At the r2SCAN with independent particles and HSE06's gap level, K<sub>2</sub>PdSe<sub>2</sub> (space group Immm, No. 71) shows a theoretical maximum solar cell efficiency for a film 50 nm thick of 5.4 %.